{"formula": "alpha-gallia(0001) slab", "sg": "R-3c", "case": "6.7 Å film", "xc": "r2SCAN", "mean nearest-neighbor separation [Å]": 1.865, "slab thickness between the outermost nuclei [Å]": 4.558, "minimum nearest-neighbour distance [Å]": 1.779}
{"formula": "211 MAX phase vanadium aluminum carbide(10-10) slab", "case": "10.0 Å film", "xc": "PBEsol", "mean nearest-neighbor separation [Å]": 2.149, "slab thickness between the outermost nuclei [Å]": 9.023, "minimum nearest-neighbour distance [Å]": 1.936}
{"formula": "Ag3Sn", "case": "(100) film, about 7 Å thick, with Pd for the outermost Ag", "xc": "PBEsol", "mean nearest-neighbor separation [Å]": 2.765, "out-of-plane distance between the outermost atoms [Å]": 4.851, "shortest interatomic distance between a substituted site and the remainder of the film [Å]": 2.719}
{"formula": "CsLuS2", "sg": "R-3m", "case": "(11-20) surface, 8.1 Å film", "xc": "r2SCAN", "mean nearest-neighbor separation [Å]": 2.811, "slab thickness between the outermost nuclei [Å]": 7.084, "minimum nearest-neighbour distance [Å]": 2.527}
{"formula": "hafnium dioxide", "case": "(100)-oriented slab, about 7 Å thick, with S for the outermost O", "xc": "PBEsol", "mean nearest-neighbor separation [Å]": 2.165, "out-of-plane distance between the outermost atoms [Å]": 7.350, "shortest interatomic distance between a substituted site and the remainder of the film [Å]": 2.508}
{"formula": "TaNi3(1 0 0) slab", "sg": "Pmmn", "case": "4.2 Å film", "xc": "PBEsol", "mean nearest-neighbor separation [Å]": 2.425, "slab thickness between the outermost nuclei [Å]": 2.143, "minimum nearest-neighbour distance [Å]": 2.420}
{"formula": "W", "sg": "Im-3m", "case": "(111) surface, 22.8 Å film", "xc": "PBEsol", "mean nearest-neighbor separation [Å]": 2.664, "slab thickness between the outermost nuclei [Å]": 21.30, "minimum nearest-neighbour distance [Å]": 2.481}
{"formula": "BaAl4(1 0 0) slab", "sg": "I4/mmm", "case": "13.6 Å film", "xc": "PBEsol", "mean nearest-neighbor separation [Å]": 2.830, "slab thickness between the outermost nuclei [Å]": 11.51, "minimum nearest-neighbour distance [Å]": 2.635}
{"formula": "rock-salt cadmium(II) oxide(0 0 1) slab", "case": "11.7 Å film", "xc": "PBEsol", "mean nearest-neighbor separation [Å]": 2.348, "slab thickness between the outermost nuclei [Å]": 9.428, "minimum nearest-neighbour distance [Å]": 2.340}
{"formula": "HfTiN", "sg": "Cmmm", "case": "(100) surface, 3.5 Å film", "xc": "PBEsol", "mean nearest-neighbor separation [Å]": 2.091, "slab thickness between the outermost nuclei [Å]": 2.554, "minimum nearest-neighbour distance [Å]": 2.016}
{"formula": "Pb4SSe2Te", "sg": "Cm", "case": "two-dimensional crystal, 2 layers", "xc": "rev-vdW-DF2", "mean nearest-neighbor separation [Å]": 2.839, "out-of-plane distance between the outermost atoms [Å]": 9.178, "average layer spacing d_avg [Å]": 6.051}
{"formula": "TaNbC2(11-20) slab", "sg": "R-3m", "case": "4.7 Å film", "xc": "LDA", "mean nearest-neighbor separation [Å]": 2.146, "slab thickness between the outermost nuclei [Å]": 3.121, "minimum nearest-neighbour distance [Å]": 2.091}
{"formula": "CsTlP2S6(1 0 0) slab", "sg": "Imm2", "case": "14.2 Å film", "xc": "PBEsol", "mean nearest-neighbor separation [Å]": 2.285, "slab thickness between the outermost nuclei [Å]": 13.60, "minimum nearest-neighbour distance [Å]": 1.962}
{"formula": "ScGaN2", "sg": "R-3m", "case": "(10-10) surface, 5.4 Å film", "xc": "PBEsol", "mean nearest-neighbor separation [Å]": 1.926, "slab thickness between the outermost nuclei [Å]": 7.714, "minimum nearest-neighbour distance [Å]": 1.835}
{"formula": "wurtzite InSb", "sg": "P63mc", "case": "(10-10) surface, 8.1 Å film", "xc": "PBE", "mean nearest-neighbor separation [Å]": 2.834, "slab thickness between the outermost nuclei [Å]": 6.073, "minimum nearest-neighbour distance [Å]": 2.798}
{"formula": "PbSe", "sg": "Cmcm", "case": "sheet, 2 layers", "xc": "rev-vdW-DF2", "mean nearest-neighbor separation [Å]": 2.831, "out-of-plane distance between the outermost atoms [Å]": 8.846, "average layer spacing d_avg [Å]": 5.995}